## Al2Ga2Te2SeS, 2D sheet
DFT-HSE06 results
remark: doubtful: it includes the strain energy of another functional's geometry
alloy formation energy referenced to the corresponding Al4Te2SeS and Ga4Te2SeS sheets: -17.38 meV/atom